DFT results

| Compound | Space group | System | Method | Remark | Result |
|---|---|---|---|---|---|
| amorphous indium-zinc oxide (5:1 In:Zn) | - | O atom (bonded to 4 In at 2.07 to 2.20 Å), undefected host, quenched structure no. 1 | LAK on r2SCAN geometries | such values missed their lab check; a learned potential made the glass | quadrupole coupling C_Q of ¹⁷O -2.79 MHz |
| isolated neutral Cl–Ag atom pair | - | most stable electronic state found, E = 0 for the dissociated atoms | scalar-relativistic MP2 | not checked against measurements | interaction energy (1.3 Å apart) 27.20 eV; interaction energy (1.4 Å apart) 16.49 eV; interaction energy (1.5 Å apart) 9.323 eV; interaction energy (1.6 Å apart) 4.543 eV; interaction energy (1.8 Å apart) -0.640 eV; interaction energy (2 Å apart) -2.656 eV |
| elementary step CH2N* + * → CH2* + N* on Mo5Si3(110) with Si termination | - | - | r2SCAN+rVV10//rev-vdW-DF2 | the same calculation in rev-vdW-DF2 missed its lab check | activation barrier from the adsorbed reactant 1.49 eV |
| layered hexagonal (held flat) AlN with Lu on 33.3% of the cation sites | - | clamped to the wurtzite phase's (0001) plane at -2% biaxial strain, one quasi-random Al32Lu16N48 cell | PBEsol | not checked against measurements | energy relative to the wurtzite film 420.8 meV per formula unit |
| TiPdGe | P-62m | DFT-r2SCAN optimised crystal structure | HSE06 | - | mean Fermi velocity 3.50 ×10⁵ m/s |
| Mg-V co-doped wurtzite AlN with 4.17% Mg and 2.08% V on the cation sites | - | fully relaxed, single Al45Mg2VN48 SQS | HSE06 | the same calculation in r2SCAN+rVV10 missed its lab check | optical permittivity perpendicular to c 4.26; optical permittivity along c 4.47 |
| an O vacancy near the interface of SiO2 on Si0.75Ge0.25(001) strained to Si | - | 2.7 Å into the amorphous SiO2 from interface 1, at a site bonded to 2 Si | TASK | one site in one model; one charge is only metastable; not converged with the cell's size; the same calculation in HSE06 missed its lab check | transition level above valence band of Si0.75Ge0.25 (+2/+1) -1.05 eV; transition level above valence band of Si0.75Ge0.25 (+2/0) -2.18 eV |
| gas-phase silylation Ta((CH3)3CN)(N(CH3)2)3 + Si2H6 → Ta((CH3)3CN)(N(CH3)2)2(SiH3) + SiH3N(CH3)2 | - | - | transition-state theory with Eckart tunneling on PBE0-D3(BJ)//ωB97X-D3(BJ) | not checked against measurements | log10 of the rate constant in cm³ molecule⁻¹ s⁻¹ (100 °C, high-pressure limit) -23.3; log10 of the rate constant in cm³ molecule⁻¹ s⁻¹ (200 °C, high-pressure limit) -21.8; log10 of the rate constant in cm³ molecule⁻¹ s⁻¹ (300 °C, high-pressure limit) -20.7; log10 of the rate constant in cm³ molecule⁻¹ s⁻¹ (400 °C, high-pressure limit) -20.0 |
| 2H-MoS2 | P63/mmc | C on S's site next to a vacancy of S, 2H polytype, at the measured lattice, charge -2, C3v symmetry, local vibrational mode: the highest of 2, 2-fold degenerate | r²SCAN | - | isotope shift of the harmonic wavenumber (¹³C in place of ¹²C at the defect's C) -25.9 cm-1 |
| rutile TiO2 supercell of 8 formula units containing 1 oxygen vacancy and 2 N substituting for O | - | zero-stress geometry, most favorable configuration found, SG Imm2, directions from the ideal rutile cell, a ≤ b | PBEsol | the same calculation in r2SCAN+rVV10 missed its lab check; undoped rutile TiO2 comes out much too soft | soft-mode frequency along a 115 cm-1; soft-mode frequency along b 115 cm-1; soft-mode frequency along c 121 cm-1; soft-mode share of the ionic permittivity along a 0.21; soft-mode share of the ionic permittivity along b 0.21; soft-mode share of the ionic permittivity along c 0.56 |
| monoclinic HfO2 | P21/c | vacancy of O next to a vacancy of O, charge -3, spin 1/2, on the O site with 4 Hf at a mean 2.20 Å and the O site with 4 Hf at a mean 2.20 Å, about Ci symmetry, nucleus: O with 3 Hf at 2.03 to 2.12 Å, 5.14 Å from the atom with the most spin, mean of 2 alike | DD-PBE0 on HSE06 geometries | - | isotropic ¹⁷O hyperfine coupling a -2.69 MHz; axial ¹⁷O hyperfine coupling b (A∥ = a + 2b) -0.61 MHz; quadrupole coupling eQVzz/h of ¹⁷O -0.95 MHz; net spin on the atom (in its Voronoi cell) 0.005 electrons |
| wurtzite aluminum nitride | - | W-for-Al substitution, +3 charge state, 1 × 10²⁰ defects per cm³, excluding scattering by free carriers, isotropic average | PBEsol (partly with r2SCAN force constants) + T-matrix and Boltzmann transport | the same calculation in r2SCAN missed its lab check on dopants that give free carriers; the defect's scattering is probably a little low | reduction of the lattice thermal conductivity at 300 K 74 %; added thermal resistivity at 300 K 9.3 m K/kW |
| the aqueous cleavage of the Si-Ge bond of Si(GeH3)F2-GeH3 (a cluster model of SiGe) by HF | - | 3 further explicit waters, etchant at 1 mol/L, associative path | LC-ωPBE-D3(BJ)/SMD//B3LYP-D4 | this method missed its lab check; the change with temperature is unreliable; ωB97M-V's barriers for Ge and SiGe are far above those from measured etch rates | log10 of the Eyring rate per bond in s⁻¹ (80 °C, 1 mol/L of etchant) -0.5 |
| wurtzite Al0.67Sc0.33N with B on 16.7% of the cation sites | - | (0001) film at -1% biaxial strain, one quasi-random Al24Sc16B8N48 cell, lowest unconstrained path found for polarization reversal in 48 formula units | r2SCAN+rVV10 | - | volume per cation site (at the transition state) 21.70 Å³; c/a ratio (at the transition state) 1.550; calculated band gap (at the transition state) 2.54 eV |
| a-In–Ga–Zn–O with cation ratio In:Ga:Zn = 2:1:2 | - | O atom (bonded to 2 In and 2 Zn; 2.70 Å from the defect) at an O vacancy holding one H (charge +1; as H on metal; the missing O was bonded to 3 In; nearest metals In at 2.1 Å, In at 2.1 Å, In at 2.6 Å, In at 3.3 Å and Zn at 3.5 Å) | HSE06 on r2SCAN geometries | such values missed their lab check; a learned potential made the glass | quadrupole coupling C_Q of ¹⁷O -1.93 MHz |
| Al0.75Sc0.25N with 8.33% cation-site Ga doping in the layered-hexagonal (h-BN-type) phase, layers held planar | - | wz (0001) in-plane lattice, ε∥ = +1%, 1 SQS, Al32Sc12Ga4N48 | r2SCAN+rVV10 | - | effective coordination number of N 3.7; mean bond length of N 1.910 Å |
| gaseous CuH2 | - | name: copper dihydride | PBE0-D3(BJ)//ωB97X-D3(BJ) | not checked against measurements; the double hybrid and the other functionals disagree | adiabatic ionization energy (the cation is rearranged) 6.82 eV; vertical electron affinity 1.50 eV; adiabatic electron affinity 2.37 eV |
| isolated neutral B–I atom pair | - | lowest electronic state identified | scalar-relativistic r2SCAN | - | energy of the next electron configuration found above the lowest (0.4 Å apart) 0.71 eV; energy of the next electron configuration found above the lowest (0.5 Å apart) 0.31 eV; energy of the next electron configuration found above the lowest (0.6 Å apart) 0.44 eV; energy of the next electron configuration found above the lowest (0.7 Å apart) 0.38 eV; energy of the next electron configuration found above the lowest (0.8 Å apart) 0.19 eV; energy of the next electron configuration found above the lowest (0.9 Å apart) 0.52 eV |
| ordered Ge0.25Si0.75 | P-4m2 | Gd-for-Si substitution, chemically ordered alloy, 2g lattice site, coordination shell of 2 Si and 2 Ge with mean radius 2.38 Å | r²SCAN | - | unpaired electrons outside 4f shells (charge +1) 0.0; unpaired electrons outside 4f shells (charge 0) 1; unpaired electrons outside 4f shells (charge -1) 0.0 |
| unpassivated Si(100) reconstructed into asymmetric dimers with p(2×2) periodicity | - | band of the antisymmetric C-H stretch of CH3 bonded to Si (6 modes per cell) at the reacting site after the step SiMe3(NMe2) → SiMe3* + NMe2*, 1.2 nm² surface cell | rev-vdW-DF2 | the product may have lower forms | mean length of the stretching bonds 1.103 Å |
| a free-standing (110) film of 4 cation layers cut from rutile (P42/mnm) TiO2 | - | 2×1 cell, with 4 HF taken up on each face per 38 Å² cell | LDA on r2SCAN+rVV10 geometries | not checked against measurements; these methods wrongly put other TiO2 phases below rutile | energy relative to the bulk rutile (P42/mnm) phase and free HF at 0 K -378.9 meV per cation |
| AlMe2Cl adsorbed on GaN(0001), with three F for every four top Ga atoms | - | molecular adsorption, coverage 0.95 nm⁻² | r2SCAN+rVV10 | the slab has an unscreened polarization field; at best metastable, as a reacted form is lower in r2SCAN+rVV10; a bond of the surface opens | deformation energy of the surface 2.28 eV; deformation energy of the adsorbate 2.70 eV; interaction energy of the deformed adsorbate and surface -8.25 eV; nonlocal dispersion term of the adsorption energy -0.41 eV |
| gas-phase dissociative electron attachment e⁻ + Pd(hfac) → Pd⁻ + hfac | - | hfac: hexafluoroacetylacetonato | PBE0-D3(BJ)//ωB97X-D3(BJ) | not checked against measurements | thermochemical threshold energy at 0 K 2.45 eV |
| octahedral-to-trigonal-bipyramidal conversion of singlet [Sc(OH)4(H2O)2]⁻ into singlet [Sc(OH)4(H2O)]⁻ in water | - | reaction balanced with liquid water | ωB97M-V/SMD//B3LYP-D4 with 12 explicit outer waters and a learned potential's vibrations | not checked against measurements; unsure by about 10 kJ/mol | standard Gibbs energy change at 25 °C 11.0 kJ/mol |